Simulation summary

| Compound | Space group | Theory | Average unscreened plasma frequency [eV] |
|---|---|---|---|
| BaCaCu₂P₂ | P-3m1 | r2SCAN, from the Fermi surface | 1.46 |
| Ca₃Hg₄Po | R3m | r2SCAN, from the Fermi surface | 3.09 |
| Ac₄SbTe₇ | P-4m2 | r2SCAN+rVV10, from the Fermi surface | 4.63 |
| Cd₄ScZr₃ | I4/mmm | r2SCAN, from the Fermi surface | 1.83 |